Simulation summary

| crystal | symmetry | system | method | remark | result |
|---|---|---|---|---|---|
| SrNiGe3 | I4mm, tetragonal | - | rev-vdW-DF2 | - | electronic density of states near the Fermi level (within about 0.2 eV) 0.345 states/eV per atom |
| ScTi2N2 | Immm | (010) surface, 4.1 Å film | DFT-LDA | - | electronic density of states near the Fermi level (within about 0.2 eV) 0.726 states/eV per atom |
| (100) Ta2AuAl surface | I4/mmm, tetragonal | slab thickness = 9.7 Å | r²SCAN | - | electronic density of states near the Fermi level (within about 0.2 eV) 0.651 states/eV per atom |
| (100) SrPt2CuGa surface | I-4m2, tetragonal | slab thickness = 6.3 Å | r2SCAN+SOC | doubtful | electronic density of states near the Fermi level (within about 0.2 eV) 0.343 states/eV per atom |
| LaNi2Zn5 | - | film with its surfaces parallel to the (010) planes, around 7 Å in thickness, indices relative to the ordered structure's axes, outermost Zn exchanged for Hg | GGA-PBEsol | doubtful | electronic density of states near the Fermi level (within about 0.2 eV) 0.596 states/eV per atom |
| (11-20) Co2NiCu3 surface | P3m1, trigonal | slab thickness = 7.4 Å | r²SCAN | - | electronic density of states near the Fermi level (within about 0.2 eV) 0.598 states/eV per atom; spin polarisation near the Fermi level -44.94 %; maximum local spin moment 2.132 Bohr magnetons |
| (001) TaCuGe surface | Pnma, orthorhombic | slab thickness = 11.1 Å | r²SCAN | - | electronic density of states near the Fermi level (within about 0.2 eV) 0.442 states/eV per atom |
| (010) Sn6AsTe3S2 surface | C2/m, monoclinic | slab thickness = 12.7 Å | r2SCAN+SOC | - | electronic density of states near the Fermi level (within about 0.2 eV) 0.297 states/eV per atom |